{"formula": "NiPSe3", "sg": "R-3", "case": "sheet, 1 layer", "xc": "HSE06+D3", "remark": "not the ground state", "electron affinity (EA) [eV]": 4.02}
{"formula": "Ag2GeSSe2(1 0 0)", "sg": "No. 36", "case": "18.2 Å thick film", "xc": "HISS", "remark": "doubtful: this k-mesh is coarse for a metal", "electron affinity (EA) [eV]": 4.35}
{"formula": "Ag2GaBS4(1 0 0)", "sg": "No. 82", "case": "13.7 Å thick film", "xc": "DFT-PBEsol", "electron affinity (EA) [eV]": 4.76}
{"formula": "In3SeF7", "sg": "No. 156", "case": "two-dimensional crystal, thickness of 2 layers", "xc": "HISS", "remark": "doubtful", "electron affinity (EA) [eV]": 3.90}
{"formula": "ZrS2I2", "case": "two-dimensional crystal", "xc": "HSE12", "electron affinity (EA) [eV]": 4.23}
{"formula": "Sr5CaO6(0 1 0)", "sg": "No. 12", "case": "5.4 Å thick film", "xc": "DFT-r2SCAN", "electron affinity (EA) [eV]": 1.35}
{"formula": "ScSe2", "case": "neutral vacant Se site (Va_Se) (3-fold site) in a sheet, 36-atom simulation cell", "xc": "DFT-PBEsol", "electron affinity (EA) [eV]": 4.42}
{"formula": "CsKO(0 0 1)", "sg": "No. 12", "case": "6.8 Å thick film", "xc": "DFT (LDA)", "electron affinity (EA) [eV]": 1.67}